V2AlC (P63/mmc), Ni migration by the vacancy mechanism, on Al's site, paired with a vacancy of Al / optB86b-vdW on r2SCAN geometries (remark: not checked against measurements) / solute-vacancy binding energy (positive if they attract): -0.11 eV
Ta2C (P-3m1), Ga migration by the vacancy mechanism, on Ta's site, paired with a vacancy of Ta / RPBE on r2SCAN geometries (remark: not checked against measurements) / solute-vacancy binding energy (positive if they attract): 0.75 eV
Nb₂N (P3̄1m), K diffusion by exchange with a vacancy, Nb-site substitutional–vacancy pair, vacancy also on the Nb site / DFT (r2SCAN) (remark: not checked against measurements) / solute-vacancy binding energy (positive if they attract): 1.66 eV
RuAl (Pm3̄m), Si diffusion by exchange with a vacancy, from substitutional Si on the Ru sublattice plus an Ru vacancy, the most stable pair having Si on an Al site / PBEsol on r2SCAN geometries (remark: not checked against measurements; the host rearranges differently round the pair and the lone vacancy) / solute-vacancy binding energy (positive if they attract): 1.16 eV
MoP (P6̄m2), vanadium diffusion by exchange with a vacancy, Mo-site substitutional–vacancy pair, vacancy also on the Mo site / DFT (r2SCAN) (remark: not checked against measurements) / solute-vacancy binding energy (positive if they attract): 0.00 eV
NbC (Fm-3m), Ir migration by the vacancy mechanism, on Nb's site, paired with a vacancy of Nb / RPBE on r2SCAN geometries (remark: not checked against measurements; the ideal crystal is unstable in this method) / solute-vacancy binding energy (positive if they attract): 0.28 eV
RuSi (Pm3̄m), Al diffusion by exchange with a vacancy, Si-site substitutional–vacancy pair, vacancy also on the Si site / DFT (r2SCAN) (remark: not checked against measurements) / solute-vacancy binding energy (positive if they attract): -0.15 eV
RhAl (Pm3̄m), Ru diffusion by exchange with a vacancy, from substitutional Ru on the Al sublattice plus an Al vacancy, the most stable pair having Ru on an Rh site / DFT (r2SCAN) (remark: not checked against measurements; the host rearranges differently round the pair and the lone vacancy) / solute-vacancy binding energy (positive if they attract): 0.22 eV
Au (Fm3̄m), Ti diffusion by exchange with a vacancy, Au-site substitutional–vacancy pair, vacancy also on the Au site / PBEsol on r2SCAN geometries (remark: not checked against measurements; a moment differs between the k-meshes) / solute-vacancy binding energy (positive if they attract): 0.01 eV
HfN (Fm3̄m), Sn diffusion by exchange with a vacancy, Hf-site substitutional–vacancy pair, vacancy also on the Hf site / PBEsol on r2SCAN geometries (remark: not checked against measurements) / solute-vacancy binding energy (positive if they attract): 0.21 eV
MoC (P-6m2), Mn migration by the vacancy mechanism, on Mo's site, paired with a vacancy of Mo / optB86b-vdW on r2SCAN geometries (remark: not checked against measurements) / solute-vacancy binding energy (positive if they attract): 0.11 eV
NbAl3 (I4/mmm), Bi migration by the vacancy mechanism, on Al's site, paired with a vacancy of Al / optB86b-vdW on r2SCAN geometries (remark: not checked against measurements) / solute-vacancy binding energy (positive if they attract): 0.83 eV